DFT results

Within r2SCAN+rVV10, a slab model of the orthorhombic Pca21 Hf0.5Zr0.5O2 (111) surface (free-standing, 5 cation layers) (polar c axis, alternating Hf/Zr planes, 2 × (O → NH) per 45 Å² surface cell on each side) (remark: not checked against measurements; sensitive to the arrangement of H) is found to have a vacuum level at the polarization's positive face minus that at its negative face of -1.32 eV and a change in ionisation energy from the bare film (from the bulk band edge, mean of both faces) of -1.25 eV.